| Crystal | Case | Theory | Remark | Diameter of the widest opening once the most weakly held molecule is removed [Å] | Fraction of the surface covered by the molecules' van der Waals spheres | Diameter of the widest opening [Å] | Mean height of the molecules' top atoms above the surface [Å] |
|---|---|---|---|---|---|---|---|
| Mo(110) (clean surface) | full inhibitor layer of CF3C2H4SH (bound by CF3C2H4SH → C3H4SF3* + ½ H2), 1.54 nm² cell, 5.9 molecules per nm² | r2SCAN+rVV10 | its electronic state is in doubt | 2.5 | 1 | 0.1 | 6.9 |